First-principles data

At the DFT (PBEsol) level, Sc5Ga3 in P4/mmm shows an atomic volume of 20 Å³ per atom.
At the DFT (PBEsol) level, MgCoNi3O8 in R-3m shows an atomic volume of 10 Å³ per atom.
According to MACE-MPA-0 (machine-learned potential), PdPt2Si4 in R-3m has an atomic volume of 16 Å³ per atom.
At the DFT (PBEsol) level, Y2ZnSnO6 in C2/m shows an atomic volume of 12 Å³ per atom.